| compound | symmetry | system | method | remark | substitution energy E$_{sub}$ [eV] |
|---|---|---|---|---|---|
| SrAl$_4$O$_7$ (strontium dialuminate) | C2/c | nickel substitutional on aluminum (site 1 of 2), substitution level 1/8 | r2SCAN meta-GGA | - | 6.56 |
| MnCo2CSn | P4/mmm | Pd substituting for Co, 1 in 12 | MACE-MPA-0 (machine-learned potential) | - | 0.50 |
| AgGaSe$_4$Zn$_2$ | Pm | bromine substitutional on selenium (next to 1 Ga and 3 Zn), substitution level 1/16 | PET-OMat-S (machine-learned potential) | - | 0.41 |
| AgBa$_2$In$_7$ | C222 | magnesium substitutional on indium (site 1 of 5), substitution level 1/21 | r²SCAN+SOC | doubtful: it includes the strain energy of another functional's geometry | 0.23 |
| AuNi$_2$Sn$_4$ | R$\bar{3}$m | cadmium substitutional on gold, substitution level 1/4 | SOGGA | doubtful: it includes the strain energy of another functional's geometry | 0.67 |
| Cd$_2$MgTe$_3$ | Cc | lead substitutional on cadmium (site 2 of 2), substitution level 1/12 | r2SCAN meta-GGA | - | 0.84 |
| Ge$_3$IrLa$_2$ | P6/mmm | palladium substitutional on iridium, substitution level 1/4 | r²SCAN-L | doubtful: it includes the strain energy of another functional's geometry | -0.22 |
| AuInNi$_2$Sb | P3m1 | tin substitutional on antimony, substitution level 1/6 | MACE-MPA-0 (machine-learned potential) | - | -0.21 |
| B-tantala | - | germanium substitutional on tantalum, substitution level 1/8 | DFT-LDA | doubtful: it includes the strain energy of another functional's geometry | 7.63 |
| CoWP2 | P63/mmc | Cu substituting for Co, 1 in 8 | DFT-LDA | doubtful: it includes the strain energy of another functional's geometry | 1.55 |
| BiLa$_2$O$_2$ | I4/mmm | strontium substitutional on bismuth, substitution level 1/5 | r2SCAN meta-GGA | - | 1.16 |
| Nb$_3$Ni | Pm$\bar{3}$n | platinum substitutional on nickel, substitution level 1/8 | DFT-LDA | doubtful: it includes the strain energy of another functional's geometry | -1.40 |